Calculated properties

When RaNiC2 (P4/nmm) is calculated with r²SCAN, the mass per unit volume is 5.72 g/cc, the E_hull (compound itself excluded from the hull) is 0 meV/atom and the cohesive energy E_c is 5.39 eV atom⁻¹.

When Pd5Au4Sn (P-4m2) is calculated with r²SCAN, the mass per unit volume is 14.57 g/cc, the E_hull (compound itself excluded from the hull) is 8 meV/atom, the cohesive energy E_c is 3.98 eV atom⁻¹ and the total DOS at the Fermi energy is 0.23 per eV per atom.

We ran r²SCAN on monoclinic Ba3Si2O7 (P2_1/c) and found that its mass per unit volume is 4.56 g/cc, its E_hull (compound itself excluded from the hull) is 26 meV/atom and its cohesive energy E_c is 6.17 eV atom⁻¹.

When tetragonal W3P (I-42m) is calculated with r²SCAN, the mass per unit volume is 16.63 g/cc, the E_hull (compound itself excluded from the hull) is 104 meV/atom, the cohesive energy E_c is 6.93 eV atom⁻¹ and the total DOS at the Fermi energy is 0.57 per eV per atom.

When B8SbAs7 (F-43m) is calculated with r²SCAN, the mass per unit volume is 5.34 g/cc, the E_hull (compound itself excluded from the hull) is 105 meV/atom and the cohesive energy E_c is 4.53 eV atom⁻¹.

When InS (P-3m1) is calculated with r2SCAN+rVV10, the mass per unit volume is 4.63 g/cc, the E_hull (compound itself excluded from the hull) is 20 meV/atom and the cohesive energy E_c is 3.55 eV atom⁻¹. Experimentally, InS (orthorhombic, Pnnm) has a density of 5.2 g/cm³ (298 K).

We ran r²SCAN on orthorhombic Zr4Mn3Fe3Ni2 (Amm2) and found that its mass per unit volume is 7.37 g/cc, its E_hull (compound itself excluded from the hull) is 4 meV/atom, its cohesive energy E_c is 4.90 eV atom⁻¹ and its total DOS at the Fermi energy is 0.42 per eV per atom.

We ran r²SCAN on β-MgMoO4 (C2/m) and found that its mass per unit volume is 3.82 g/cc, its E_hull (compound itself excluded from the hull) is -45 meV/atom and its cohesive energy E_c is 5.60 eV atom⁻¹.